Computed values

crystal	symmetry	case	functional	remark	surface formation energy [J m⁻²]
Ag1 Cd1 In1 Se3	#8	(010) slab, 6.4 Å thick	vdW-DF3-opt2	doubtful: it includes the strain energy of another functional's geometry	0.43
MgPt2Si2	C2/m	(010) surface, 10.3 Å film	MACE-MPA-0 (machine-learned potential)	-	1.66
Bi2 In3 Sr2	#12	(100) slab, 11.2 Å thick	HSE12+SOC	doubtful: it includes the strain energy of another functional's geometry	0.34
ordered Hg₀.₆Zn₀.₄Te	#44	(100) slab, 8.9 Å thick	DFT (r2SCAN)	-	0.20
Sr3MnN3	P63/m	(0001) surface, 10.4 Å film	vdW-DF	doubtful: it includes the strain energy of another functional's geometry	0.72
Mg5 Ni1 Pd4	#123	(101) slab, 11.8 Å thick	BEEF-vdW	doubtful: it includes the strain energy of another functional's geometry	1.44
N1 Sc2 Sn2 Ti2	#139	(001) slab, 22.1 Å thick	hybrid DFT (HSE06)	doubtful: it includes the strain energy of another functional's geometry	0.73
SrAg2GaSn	Imm2	(010) surface, 9.0 Å film	DFT (r2SCAN)	-	0.81
Ge1 Mg2	#189	(10-10) slab, 6.2 Å thick	DFT-PBEsol	-	0.96
Mg1 Ni1 Si1	#62	(110) slab, 10.1 Å thick	PET-OMat-S (machine-learned potential)	-	1.59
Ga1 In1 Pt4 Y2	#164	(10-10) slab, 7.7 Å thick	r²SCAN+D3(BJ)	-	2.02
Bi1 Co1 Cu1 In1	#26	(010) slab, 11.0 Å thick	hybrid DFT (HSE06)	doubtful: it includes the strain energy of another functional's geometry	0.38
Cs2PtH4	P42/mnm	(100) surface, 12.2 Å film	DFT (r2SCAN)	-	0.19
Ag2 Cu1 In1 Se4	#121	(100) slab, 10.7 Å thick	PET-OMAD-S (machine-learned potential)	-	0.38
Ga3 Rh1 Sc2	#194	(10-10) slab, 4.5 Å thick	HSE12s	doubtful: it includes the strain energy of another functional's geometry	1.39
CsO	Cmce	(110) surface, 8.0 Å film	r²SCAN+D4	-	0.29
Ag2 As1 Se3	#44	(010) slab, 6.0 Å thick	r²SCAN+D4	-	0.34
C3 Hf1 Zr2	#164	(10-10) slab, 14.2 Å thick	DFT (LDA)	doubtful: it includes the strain energy of another functional's geometry	4.05
Au1 La1 Zn2	#63	(001) slab, 10.1 Å thick	DFT-PBEsol	-	1.17
Mg1 Rh1 Ru1 Si1	#216	(110) slab, 12.6 Å thick	r²SCAN+SOC	doubtful: it includes the strain energy of another functional's geometry	1.92
Co1 Ga2 Ir1	#123	(110) slab, 4.2 Å thick	hybrid DFT (HSE06)	doubtful: it includes the strain energy of another functional's geometry	1.27
Ge6 Ta2 W1	#21	(001) slab, 6.7 Å thick	hybrid DFT (HSE06)	doubtful: it includes the strain energy of another functional's geometry	1.93
Al1 Ca1 Ir2 Zr1	#119	(100) slab, 8.4 Å thick	vdW-DF3-opt1	doubtful: it includes the strain energy of another functional's geometry	1.57
La3RhNi2Sn3	P-62m	(10-10) surface, 6.4 Å film	DFT (r2SCAN)	-	1.16